Simulation summary

| Formula | Space group | System | Method | Remark | Result |
|---|---|---|---|---|---|
| Al2HgO6Sn | R-3, #148 | - | LDA | - | volume 12.3 Å³/atom |
| Ga7Ni5Sc | C2, #5 | neutral scandium antisite on the gallium site (Sc_Ga) (next to 5 Ga, 5 Ni and 2 Sc), 26-site supercell, all Δμ = 0 relative to the elemental phases | MACE-MPA-0 (machine-learned potential) | - | formation energy 0.06 eV |
| BLaO5Si | P3_1, #144 | neutral oxygen monovacancy (V_O) (site 3 of 5), 24-site supercell, all Δμ = 0 relative to the elemental phases | LAK | doubtful: it includes the strain energy of another functional's geometry | formation energy 6.22 eV |
| O6SbScSr2 (010) surface | P2_1/c, #14 | 8.5 Å thin film | HSE06 | - | calculated band gap 3.87 eV |
| Pd3V | Pm-3m, #221 | - | r2SCAN+rVV10 | - | magnetic moment 0.35 μB/atom |
| Sc4RuCu2Ga | R-3m | (10-10) surface, 5.3 Å film | HSE06 | - | density of states within about 0.2 eV of the Fermi level 0.470 states/eV per atom |
| Ge2Si | C2, #5 | - | PET-OMat-S (machine-learned potential) | - | volume 20.5 Å³/atom |
| ordered Hf0.5Ti0.5As0.5P0.5 | P-3m1, #164 | antimony on the arsenic site (Sb_As), substituted fraction x = 1/8 | mBEEF | - | density of states within about 0.4 eV of the Fermi level 0.342 states/eV per atom |